1. gaseous Al(OMe)2⁻, singlet, anion of: dimethoxoaluminium: ωB97X-D3(BJ) Hirshfeld charge on the Al atom -0.11 e, least positive Hirshfeld charge on one methoxo ligand -0.45 e, most positive Hirshfeld charge on one methoxo ligand -0.44 e
2. gaseous AlH(CF3)⁺, singlet, rearranged, cation of: hydrido(trifluoromethyl)aluminium: ωB97X-D3(BJ) Hirshfeld charge on the Al atom 0.85 e, Hirshfeld charge on the H atom -0.07 e
3. gaseous Al(SiH3)2, name: bis(silyl)aluminium: ωB97X-D3(BJ) Hirshfeld charge on the Al atom 0.23 e, Hirshfeld charge on each silyl ligand -0.11 e, Hirshfeld spin population on the Al atom 0.73, Hirshfeld spin population on each silyl ligand 0.13
4. gaseous Al(AsH3), name: (arsine)aluminium: ωB97X-D3(BJ) Hirshfeld charge on the Al atom -0.10 e, Hirshfeld charge on the arsine ligand 0.10 e, Hirshfeld spin population on the Al atom 0.80, Hirshfeld spin population on the arsine ligand 0.20
5. gaseous AlCl(NMe2)2⁺, doublet, cation of: chlorobis(dimethylamido)aluminium: ωB97X-D3(BJ) Hirshfeld charge on the Al atom 0.65 e, Hirshfeld charge on the Cl atom -0.13 e, least positive Hirshfeld charge on one dimethylamido ligand -0.02 e, most positive Hirshfeld charge on one dimethylamido ligand 0.50 e, Hirshfeld spin population on the Al atom 0.03, Hirshfeld spin population on the Cl atom 0.01
6. gaseous AlMe2Ph, name: dimethyl(phenyl)aluminium: ωB97X-D3(BJ) Hirshfeld charge on the Al atom 0.58 e, Hirshfeld charge on each methyl ligand -0.19 e, Hirshfeld charge on the phenyl ligand -0.20 e
7. gaseous AlF3(C2H4)⁻, doublet, rearranged, anion of: (ethylene)trifluoroaluminium: ωB97X-D3(BJ) Hirshfeld charge on the Al atom 0.50 e, Hirshfeld charge on each F atom -0.38 e, Hirshfeld spin population on the Al atom 0.07, Hirshfeld spin population on each F atom 0.01
8. gaseous AlCl2(OMe)⁺, doublet, cation of: dichloro(methoxo)aluminium: ωB97X-D3(BJ) Hirshfeld charge on the Al atom 0.72 e, Hirshfeld charge on each Cl atom -0.07 e, Hirshfeld charge on the methoxo ligand 0.43 e, Hirshfeld spin population on the Al atom 0.01, Hirshfeld spin population on each Cl atom 0.02, Hirshfeld spin population on the methoxo ligand 0.94
9. gaseous AlS⁻, singlet, anion of: aluminium monosulfide: ωB97X-D3(BJ) Hirshfeld charge on the Al atom -0.26 e, Hirshfeld charge on the S atom -0.74 e
10. gaseous AlH2(NMe3), name: dihydrido(trimethylamine)aluminium: ωB97X-D3(BJ) Hirshfeld charge on the Al atom 0.08 e, Hirshfeld charge on each lone H on the central Al -0.19 e, Hirshfeld charge on the trimethylamine ligand 0.31 e, Hirshfeld spin population on the Al atom 0.79, Hirshfeld spin population on each lone H on the central Al 0.05, Hirshfeld spin population on the trimethylamine ligand 0.1
11. gaseous AlH2(OSiH3)⁻, doublet, anion of: dihydrido(siloxo)aluminium: ωB97X-D3(BJ) Hirshfeld charge on the Al atom -0.03 e, Hirshfeld charge on each lone H on the central Al -0.24 e, Hirshfeld charge on the siloxo ligand -0.49 e, Hirshfeld spin population on the Al atom 0.80, Hirshfeld spin population on each lone H on the central Al 0.05, Hirshfeld spin population on the siloxo ligand 0.09
12. gaseous AlH3(AsH3)⁺, doublet, cation of: (arsine)trihydridoaluminium: ωB97X-D3(BJ) Hirshfeld charge on the Al atom 0.53 e, least positive Hirshfeld charge on one lone H on the central Al -0.09 e, most positive Hirshfeld charge on one lone H on the central Al 0.01 e, Hirshfeld charge on the arsine ligand 0.54 e, Hirshfeld spin population on the Al atom 0.38, lowest Hirshfeld spin population on one lone H on the central Al 0.00
13. gaseous AlH(AsH3)⁻, doublet, rearranged, anion of: (arsine)hydridoaluminium: ωB97X-D3(BJ) Hirshfeld charge on the Al atom -0.13 e, Hirshfeld spin population on the Al atom 0.80
14. gaseous AlI3⁺, doublet, cation of: aluminium triiodide: ωB97X-D3(BJ) Hirshfeld charge on the Al atom 0.46 e, least positive Hirshfeld charge on one I atom 0.08 e, most positive Hirshfeld charge on one I atom 0.23 e, Hirshfeld spin population on the Al atom 0.01, lowest Hirshfeld spin population on one I atom 0.00, highest Hirshfeld spin population on one I atom 0.50
15. gaseous AlH3(CO), name: carbonyltrihydridoaluminium: ωB97X-D3(BJ) Hirshfeld charge on the Al atom 0.31 e, Hirshfeld charge on each H atom -0.17 e, Hirshfeld charge on the carbonyl ligand 0.19 e
16. gaseous Al(NCO)3, name: tris(isocyanato)aluminium: ωB97X-D3(BJ) Hirshfeld charge on the Al atom 0.82 e, Hirshfeld charge on each isocyanato ligand -0.27 e
17. gaseous AlF(OH)⁺, singlet, cation of: fluoro(hydroxo)aluminium: ωB97X-D3(BJ) Hirshfeld charge on the Al atom 1.28 e, Hirshfeld charge on the F atom -0.20 e, Hirshfeld charge on the hydroxo ligand -0.08 e
18. gaseous Al(NCO)2, name: bis(isocyanato)aluminium: ωB97X-D3(BJ) Hirshfeld charge on the Al atom 0.58 e, Hirshfeld charge on each isocyanato ligand -0.29 e, Hirshfeld spin population on the Al atom 0.83, Hirshfeld spin population on each isocyanato ligand 0.09
19. gaseous AlCl(NH3)⁻, doublet, in loosely held pieces, anion of: amminechloroaluminium: ωB97X-D3(BJ) (remark: the ion is at best metastable) Hirshfeld charge on the Al atom -0.51 e, Hirshfeld charge on the Cl atom -0.43 e, Hirshfeld spin population on the Al atom 0.89, Hirshfeld spin population on the Cl atom 0.07
20. gaseous AlCl2(NMe2)⁺, doublet, cation of: dichloro(dimethylamido)aluminium: ωB97X-D3(BJ) Hirshfeld charge on the Al atom 0.68 e, Hirshfeld charge on each Cl atom -0.09 e, Hirshfeld charge on the dimethylamido ligand 0.50 e, Hirshfeld spin population on the Al atom 0.05, Hirshfeld spin population on each Cl atom 0.00, Hirshfeld spin population on the dimethylamido ligand 0.95
21. gaseous AlH(OH)2⁺, doublet, cation of: hydridodihydroxoaluminium: ωB97X-D3(BJ) (remark: a structure keeps a stray imaginary mode) Hirshfeld charge on the Al atom 0.99 e, Hirshfeld charge on the lone H on the central Al 0.10 e, least positive Hirshfeld charge on one hydroxo ligand -0.11 e, most positive Hirshfeld charge on one hydroxo ligand 0.03 e, Hirshfeld spin population on the Al atom 0.17, Hirshfeld spin population on the lone H on the central Al 0.42
22. gaseous AlCl(NMe2)2, name: chlorobis(dimethylamido)aluminium: ωB97X-D3(BJ) Hirshfeld charge on the Al atom 0.57 e, Hirshfeld charge on the Cl atom -0.22 e, Hirshfeld charge on each dimethylamido ligand -0.17 e
23. gaseous AlCl3(OH2), name: aquatrichloroaluminium: ωB97X-D3(BJ) Hirshfeld charge on the Al atom 0.41 e, least positive Hirshfeld charge on one Cl atom -0.24 e, most positive Hirshfeld charge on one Cl atom -0.23 e, Hirshfeld charge on the aqua ligand 0.30 e
24. gaseous Al(allyl)3⁺, doublet, rearranged, cation of: tris(allyl)aluminium: ωB97X-D3(BJ) Hirshfeld charge on the Al atom 0.52 e, Hirshfeld spin population on the Al atom 0.07
25. gaseous AlBr3(PMe3)⁺, doublet, cation of: tribromo(trimethylphosphine)aluminium: ωB97X-D3(BJ) Hirshfeld charge on the Al atom 0.39 e, Hirshfeld charge on each Br atom -0.08 e, Hirshfeld charge on the trimethylphosphine ligand 0.86 e, Hirshfeld spin population on the Al atom 0.06, Hirshfeld spin population on each Br atom 0.10, Hirshfeld spin population on the trimethylphosphine ligand 0.70
26. gaseous Al(iBu)Cl2⁻, doublet, anion of: dichloro(isobutyl)aluminium: ωB97X-D3(BJ) Hirshfeld charge on the Al atom 0.10 e, Hirshfeld charge on the isobutyl ligand -0.38 e, Hirshfeld charge on each Cl atom -0.36 e, Hirshfeld spin population on the Al atom 0.76, Hirshfeld spin population on the isobutyl ligand 0.11, Hirshfeld spin population on each Cl atom 0.07
27. gaseous AlH3(NCMe)⁺, doublet, cation of: (acetonitrile)trihydridoaluminium: ωB97X-D3(BJ) Hirshfeld charge on the Al atom 0.63 e, least positive Hirshfeld charge on one lone H on the central Al -0.10 e, most positive Hirshfeld charge on one lone H on the central Al 0.01 e, Hirshfeld charge on the acetonitrile ligand 0.45 e, Hirshfeld spin population on the Al atom 0.34, lowest Hirshfeld spin population on one lone H on the central Al 0.00
28. gaseous AlMeI⁺, singlet, cation of: iodo(methyl)aluminium: ωB97X-D3(BJ) Hirshfeld charge on the Al atom 0.81 e, Hirshfeld charge on the methyl ligand 0.05 e, Hirshfeld charge on the I atom 0.14 e
29. gaseous AlCl2(dmp)⁻, doublet, anion of: dichloro(3-dimethylaminopropyl)aluminium: ωB97X-D3(BJ) (remark: the ion is at best metastable) Hirshfeld charge on the Al atom 0.13 e, least positive Hirshfeld charge on one Cl atom -0.41 e, most positive Hirshfeld charge on one Cl atom -0.35 e, Hirshfeld charge on the 3-dimethylaminopropyl ligand -0.36 e, Hirshfeld spin population on the Al atom 0.67, lowest Hirshfeld spin population on one Cl atom 0.05
30. gaseous Al(SiH3)3⁻, doublet, anion of: tris(silyl)aluminium: ωB97X-D3(BJ) Hirshfeld charge on the Al atom -0.05 e, Hirshfeld charge on each silyl ligand -0.32 e, Hirshfeld spin population on the Al atom 0.66, Hirshfeld spin population on each silyl ligand 0.11
31. gaseous Al(CH2SiMe3)Cl2, name: dichloro(trimethylsilylmethyl)aluminium: ωB97X-D3(BJ) Hirshfeld charge on the Al atom 0.51 e, Hirshfeld charge on the trimethylsilylmethyl ligand -0.07 e, Hirshfeld charge on each Cl atom -0.21 e
32. gaseous AlMe2(PH3)⁻, singlet, anion of: dimethyl(phosphine)aluminium: ωB97X-D3(BJ) Hirshfeld charge on the Al atom -0.19 e, Hirshfeld charge on each methyl ligand -0.38 e, Hirshfeld charge on the phosphine ligand -0.05 e